DFT results

Crystal, System, Functional, Remark, Migration energy of the Ir–vacancy pair on Rh sites along [-101] [eV], Migration energy of the Ir–vacancy pair on Rh sites along [1-21] [eV]
interfacial diffusion of Ir along the Ti-terminated Rh(111)–TiN(111) coincidence boundary, "surface cell ratio 16:13, misorientation 13.9°, ε1 = -0.4% and ε2 = -0.4% in TiN", PBEsol, "the same calculation in r2SCAN missed its lab check; an idealized interface; metastable, as the host can rebuild around the defect", 2.19, 2.19